[HSE06 ΔSCF on r2SCAN geometries] amorphous InGaZnO4 of low density (4.75 g/cm³), In atom (with a share of the trapped electrons; neighbours O at 2.12, 2.13, 2.25, 2.28 and 2.37 Å; nearest metal In at 2.80 Å; 2.38 Å from the defect) at an O vacancy holding one H (charge -1; as H on metal; the missing O was bonded to 2 In and 1 Zn; nearest metals In at 1.4 Å, In at 2.4 Å, Zn at 2.6 Å, Ga at 3.1 Å and In at 3.7 Å) (remark: not checked against measurements; a learned potential made the glass; metals trap two of the electrons, and in HSE06 such forms are almost never as stable as charge +1; without the cell's charged background, about 0.2 eV higher per unit of positive charge): In 3d core-level shift (CLS) from the mean In binding energy in the pristine film = -0.35 eV